DD-r²SCAN predicts that a defect pair of the hydrogen interstitial and a carbon vacancy (H_i–v_C) in C (carbon) (Fd-3m) (μ_tot(q = 0) = 1 μB, μ_tot(q = -1) = 2 μB) (remark: may be a broken-symmetry spin state; such values missed their lab check) has a PL FWHM (0 K, electron capture, initial charge 0) of 0.23 eV and an emission bandwidth at 0 K for hole capture by a center of charge -1 of 0.25 eV.

HSE06 predicts that a defect pair of a missing nitrogen atom and a manganese atom occupying a gallium lattice site (VN–MnGa) in hexagonal gallium mononitride (total magnetic moment 4 μB for q = +1 and 5 μB for q = 0, metastable configuration at q = +1) (remark: such values missed their lab check) has a PL FWHM (0 K, electron capture, initial charge +1) of 0.44 eV.

r2SCAN predicts that interstitial zirconium (Zr_i) in monoclinic zirconium(IV) oxide (μ_tot(q = +3) = 1 μB, μ_tot(q = +2) = 0 μB) (remark: such values missed their lab check) has a PL FWHM (0 K, electron capture, initial charge +3) of 0.42 eV.

HSE06 predicts that Hg on Al's site in α-Al2O3 (R-3c) (net spin 1 μB at charge -2 and 0 μB at charge -3) (remark: such values missed their lab check) has an emission bandwidth at 0 K for hole capture by a center of charge -3 of 0.67 eV.

HSE06 gives a vacancy of Si next to interstitial O in zinc-blende SiGe (F-43m) (an ordered alloy, net spin 0 μB at charge 0 and 1 μB at charge -1) (remark: the same atoms are lower as another defect; such values missed their lab check) a PL FWHM (0 K, electron capture, initial charge 0) of 0.10 eV and an emission bandwidth at 0 K for hole capture by a center of charge -1 of 0.09 eV.

HSE06 gives a defect pair of a missing oxygen atom and an yttrium atom occupying a hafnium lattice site (VO–YHf) in monoclinic hafnium(IV) oxide (O site, CN = 3 (Hf), d_avg = 2.08 Å, M = 0 μB (q = -1), 1 μB (q = -2)) (remark: the pair isn't bound at some charges; the host also self-traps holes; such values missed their lab check) an emission bandwidth at 0 K for hole capture by a center of charge -2 of 0.48 eV.

r2SCAN predicts that a defect pair of silicon on the carbon site and a germanium atom occupying a silicon lattice site (SiC–GeSi) in 4H-carborundum (hk configuration, Si(h) and C(k) sites, total magnetic moment 1 μ_B for q = +1 and 0 μ_B for q = 0) (remark: the same atoms are lower as another defect; such values missed their lab check) has a PL FWHM (0 K, electron capture, initial charge +1) of 0.36 eV.

DD-r²SCAN gives an iridium atom occupying an indium lattice site (IrIn) in c-diindium trioxide (In site, CN = 6 (O), d_avg = 2.18 Å, M = 2 μB (q = +2), 1 μB (q = +1)) (remark: such values missed their lab check) a PL FWHM (0 K, electron capture, initial charge +2) of 0.49 eV.

DD-r²SCAN predicts that a molybdenum atom occupying an aluminum lattice site (MoAl) in wurtzite aluminium nitride (P63mc) (μ_tot(q = -1) = 4 μB, μ_tot(q = -2) = 5 μB) (remark: such values missed their lab check) has an emission bandwidth at 0 K for hole capture by a center of charge -2 of 0.47 eV.

r2SCAN gives Zn on Ga's site next to a vacancy of As in zinc-blende GaAs (F-43m) (net spin 0 μB at charge 0 and 1 μB at charge -1, in a metastable form at charge 0) (remark: one charge is never the lowest (negative U); such values missed their lab check) an emission bandwidth at 0 K for hole capture by a center of charge -1 of 0.12 eV.

r2SCAN gives Co on Ge's site in rutile GeO2 (P42/mnm) (net spin 2 μB at charge -1 and 3 μB at charge -2, in a metastable form at charge -1) (remark: a lower electronic state was found; such values missed their lab check) an emission bandwidth at 0 K for hole capture by a center of charge -2 of 0.59 eV.

HSE06 gives Al on Ga's site next to a vacancy of O in beta-Ga2O3 (C2/m) (on the Ga site with 6 O neighbours at a mean 2.00 Å and the O site with 3 Ga neighbours at a mean 1.87 Å, net spin 1 μB at charge +1 and 0 μB at charge 0, in a metastable form at charge +1) (remark: one charge is never the lowest (negative U); the pair isn't bound at some charges; such values missed their lab check) a PL FWHM (0 K, electron capture, initial charge +1) of 0.54 eV.

HSE06 gives a molybdenum atom occupying a gallium lattice site (MoGa) in zinc blende gallium monophosphide (F-43m) (μ_tot(q = +1) = 2 μB, μ_tot(q = 0) = 1 μB) (remark: such values missed their lab check) a PL FWHM (0 K, electron capture, initial charge +1) of 0.12 eV and an emission bandwidth at 0 K for hole capture by a center of charge 0 of 0.12 eV.

HSE06 predicts that a defect pair of selenium on a lattice site and gold on a lattice site (SeSi–AuSi) in diamond cubic elemental silicon (Fd-3m) (μ_tot(q = +1) = 2 μB, μ_tot(q = 0) = 1 μB) (remark: the spin is unsure; such values missed their lab check) has a PL FWHM (0 K, electron capture, initial charge +1) of 0.11 eV and an emission bandwidth at 0 K for hole capture by a center of charge 0 of 0.12 eV.

HSE06 predicts that the hydrogen interstitial (H_i) in zinc blende ZnSe (μ_tot(q = 0) = 1 μB, μ_tot(q = -1) = 0 μB) (remark: one charge is never the lowest (negative U); such values missed their lab check) has an emission bandwidth at 0 K for hole capture by a center of charge -1 of 0.19 eV.

DD-r²SCAN predicts that a gold atom occupying a titanium lattice site (AuTi) in tetragonal strontium titanium trioxide (I4/mcm) (μ_tot(q = +1) = 0 μB, μ_tot(q = 0) = 1 μB) (remark: one charge is never the lowest (negative U); depends on the cell's size; may include a distortion of the host itself; such values missed their lab check) has an emission bandwidth at 0 K for hole capture by a center of charge 0 of 0.56 eV.

HISS gives C on N's site next to a vacancy of N in β-Si3N4 (P63/m) (on the N site with 3 Si neighbours at a mean 1.74 Å and the N site with 3 Si neighbours at a mean 1.74 Å, net spin 0 μB at charge -2 and 1 μB at charge -3) (remark: the pair isn't bound at some charges; such values missed their lab check) an emission bandwidth at 0 K for hole capture by a center of charge -3 of 0.63 eV.

HSE06 predicts that S on O's site in HfZrO4 (Pc) (on the O site with 2 Hf + 1 Zr neighbours at a mean 2.11 Å, net spin 1 μB at charge +3 and 0 μB at charge +2, in a metastable form at charge +3) (remark: one charge is never the lowest (negative U); such values missed their lab check) has a PL FWHM (0 K, electron capture, initial charge +3) of 0.58 eV.

HISS gives vanadium (V, which isn't a vacancy) on Hf's site in HfSiO4 (I41/amd) (net spin 0 μB at charge +1 and 1 μB at charge 0) (remark: such values missed their lab check) a PL FWHM (0 K, electron capture, initial charge +1) of 0.57 eV.

HISS predicts that P on Si's site in ZrSiO4 (I41/amd) (net spin 1 μB at charge -2 and 0 μB at charge -3, in a metastable form at charge -2) (remark: it has rearranged away from the named sites; one charge is never the lowest (negative U); such values missed their lab check) has an emission bandwidth at 0 K for hole capture by a center of charge -3 of 0.58 eV.

DD-r²SCAN gives an antimony atom occupying an yttrium lattice site (SbY) in cubic yttrium sesquioxide (Ia-3) (Y site, CN = 6 (O), d_avg = 2.28 Å, M = 1 μB (q = +1), 0 μB (q = 0)) (remark: one charge is never the lowest (negative U); such values missed their lab check) a PL FWHM (0 K, electron capture, initial charge +1) of 0.60 eV.

HISS gives a missing arsenic atom (VAs) in cubic boron monoarsenide (μ_tot(q = +1) = 0 μB, μ_tot(q = 0) = 1 μB) (remark: the same atoms are lower as another defect; such values missed their lab check) a PL FWHM (0 K, electron capture, initial charge +1) of 0.11 eV and an emission bandwidth at 0 K for hole capture by a center of charge 0 of 0.12 eV.

HISS predicts that a defect pair of interstitial oxygen and a zirconium atom occupying a silicon lattice site (O_i–Zr_Si) in α-quartz silicon(IV) oxide (total magnetic moment 1 μB for q = -1 and 0 μB for q = -2, metastable configuration at q = -1) (remark: such values missed their lab check) has a PL FWHM (0 K, electron capture, initial charge -1) of 0.75 eV and an emission bandwidth at 0 K for hole capture by a center of charge -2 of 0.70 eV.

DD-r²SCAN predicts that a defect pair of indium on a lattice site and indium on a lattice site (InGe–InGe) in diamond-cubic germanium (μ_tot(q = 0) = 0 μB, μ_tot(q = -1) = 1 μB) (remark: the pair isn't bound at some charges; such values missed their lab check) has a PL FWHM (0 K, electron capture, initial charge 0) of 0.11 eV and an emission bandwidth at 0 K for hole capture by a center of charge -1 of 0.08 eV.